1. W occupying a Co site at the coincidence-site-lattice Σ5 (310)[001] symmetric tilt boundary in fluorite CoSi₂, 0.89 nm² per solute atom: DFT (r2SCAN) (remark: not checked against measurements; a lower, rearranged form isn't counted; the solute relaxes over 1 Å off that site) segregation energy from its most stable form, off the lattice sites beside an empty Co site, in bulk CoSi2 (negative if bound) (most stable site) -2.17 eV
2. aqueous conversion of [Y(C4H3O6)(H2O)6] (capped square antiprismatic, singlet, ligand bound by 1 alcohol O and 2 carboxyl O, protonated at alcohol O) to [Y(C4H3O6)(H2O)5] (dodecahedral, singlet, ligand bound by 1 alcohol O and 2 carboxyl O, protonated at alcohol O), balanced by liquid water; ligand, in any protonation state: L-tartrate: r2SCAN-D4/SMD//B3LYP-D4 with no outer waters (remark: not checked against measurements) standard-state Gibbs free energy change (25 °C) -7.5 kJ/mol
3. cubic Y₂O₃, substitutional Sb on the Y site (Sb_Y), Y site with O coordination number 6 and average bond distance 2.28 Å, supercell moment 0 μB for charge 0, 1 μB for charge -1, metastable atomic arrangement for charge -1: HISS + one-dimensional multiphonon theory with HSE06 coupling (remark: one charge is never the lowest (negative U); the carrier changes its orbital on the way; from an extrapolated curve; other routes probably dominate; such values missed their lab check badly, and real capture can be far faster) direct multiphonon-emission cross section for conduction-band electron capture at 300 K, q = 0 6.5e-20 cm²
4. aqueous oxidation of the Si-As bond of SiF3-AsH2 (a cluster model of arsenic-doped silicon) by HO2⁻, stepwise oxidation mechanism, 3 additional explicit waters, etchant concentration 1 mol/L: ωB97M-V/SMD//B3LYP-D4 (remark: this method missed its lab check; the change with temperature is unreliable) maximum Gibbs energy rise from the reactants or any minimum to a later transition state at 80 °C 47.1 kJ/mol, log10 of the Eyring rate constant per bond (s⁻¹) at 80 °C and 1 M etchant 5.9
5. amorphous InGaZnO_x (In/Ga/Zn molar ratio 2/1/3), O atom (bonded to 1 In and 3 Zn; 3.05 Å from the defect) at interstitial H (charge +1; as a hydroxyl; nearest metals In at 2.4 Å, Zn at 2.4 Å, Zn at 2.5 Å, Zn at 2.6 Å and Zn at 2.7 Å): DFT (r2SCAN) (remark: such values missed their lab check; a learned potential made the glass; the sign means little, as η is near 1) ¹⁷O quadrupolar coupling constant C_Q -2.28 MHz, asymmetry parameter η of the electric field gradient tensor 0.95
6. reaction Ru(EtCp)2* → Ru(cyclo[C(CHCH3)CHCHCHCH])(EtCp)* + H* on Al-terminated RuAl(100) precovered with 2.5 CH3 per nm², 1.61 nm² surface supercell: optB88-vdW//rev-vdW-DF2 (remark: the same calculation in rev-vdW-DF2 missed its lab check on clean surfaces' barriers; any barrier to entering the layer is left out) transition-state energy relative to the gas-phase reactant 0.15 eV
7. InGaZnO₄ (amorphous, OH coverage 6.9 nm⁻²), reaction O-H* + SnBr4 → O-SnBr3* + HBr (first ligand exchange), 1.16 nm² surface cell: RPBE//r2SCAN+rVV10 (remark: not checked against measurements; one patch of a glass that a learned potential made; other bonds change too) E(separated products) − E(separated reactants) 0.75 eV, energy of the adsorbed products relative to the separated reactants, prior to desorption 0.75 eV, desorption energy of the gas-phase product -0.01 eV
8. amorphous Si2N2O with 1.7 NH2, 3.4 OH and 3.4 NH per nm², etch step (*N)(*O)2Si(NH2) + HF(g) → (*N)(*O)SiF(NH2) + *OH (HF breaking the Si-O back bond), at the Si that starts bonded to O at 1.63, O at 1.64, N at 1.71 and N at 1.72 Å, whose 1.63 Å bond breaks, 1.18 nm² cell: HSE06-D3(BJ)//r2SCAN+rVV10 (remark: one patch of a glass that a learned potential made; one site of one small amorphous model; the surface is metastable, as it has a lower form) computed thin-slab energy gap before the reaction step, taking surface states into account 5.19 eV, E_HOMO − E_vac of the slab before reaction -6.25 eV, lowest unoccupied level of the slab relative to the vacuum level before reaction -1.06 eV